First-principles data

Li2Pt3B (P4332), (001) surface, 10.1 Å film | PET-OMAD-S (machine-learned potential) | surface formation energy 1.7 J/m2
(10-10) RhPt surface (R-3m), t_film = 5.5 Å | PBEsol | mean nearest-neighbour (NN) spacing 2.612 Å | separation of the film's two opposite outermost atomic planes 4.535 Å | minimum interatomic distance 2.579 Å
tantalum(IV) selenide (P63/mmc), atomically thin sheet, 1 monolayer | PBE+D3(BJ) | cleavage energy 0.5 J/m2
SnGeTe2 (Cm) | HSE06 | calculated band-gap energy 0.5 eV
Ge4H, atomically thin sheet | PBE+D3(BJ) | ionization potential (IP) 4.4 eV
(110) Fe2CoAu surface (Pmmm), t_film = 8.5 Å | PBEsol | surface formation energy 1.9 J/m2
In3GaN4 (P-43m) | PBE | atomic volume 15 Å³ per atom
RhAl3 (Pm-3m) | MACE-MPA-0 (machine-learned potential) | atomic volume 14 Å³ per atom
PbSi4C5 (R3m), neutral lead antisite on the silicon site (site 4 of 4), 30-atom supercell | vdW-DF-C09 | calculated E_LUMO − E_HOMO 0.163 eV
(0001) dhcp cobalt metal surface (P63/mmc), t_film = 13.9 Å | AM05 (remark: doubtful: it includes the strain energy of another functional's geometry) | surface formation energy 2.8 J/m2; vs expt.: Co (Fm-3m): mean surface energy = 1.95 J/m² (solid-vapour, near melting point)
KBi2 (I41/amd), rubidium substituting for potassium, (001)-oriented, in-plane biaxial strain of +3.6%, 1 of 8 sites doped | RPBE (remark: doubtful: it includes the strain energy of another functional's geometry) | ΔE_sub -0.1 eV
spinel cadmium aluminum sulfide (Fd-3m), neutral native aluminum interstitial, 28-atom supercell | r2SCAN+rVV10 | calculated width of the largest electronic gap close to E_F 1.323 eV | calculated E_LUMO − E_HOMO 0.000 eV; vs expt.: undoped CdAl2S4 (tetragonal, I-4): band gap = 4.2 eV (approximate)
NaLaTi2O6 (I-42m), (100) surface, 5.5 Å film | PBE | calculated direct band gap 3.149 eV
In2PSb, (11-20) thin film, film thickness ~8 Å, plane indexed on the ordered lattice, N replacing the outermost P atoms | PBE | mean nearest-neighbour (NN) spacing 2.426 Å | thickness t measured between outermost atomic centres 6.897 Å | distance from a substituted site to the nearest host atom in the film 2.180 Å
(11-20) delta-tungsten mononitride surface (P-6m2), t_film = 7.2 Å | MACE-MPA-0 (machine-learned potential) | surface formation energy 2.2 J/m2
GeSi5N8 (Pm), neutral N vacancy (site 1 of 8), 28-atom cell | PBE (remark: doubtful) | net spin magnetisation per cell 0.956 μB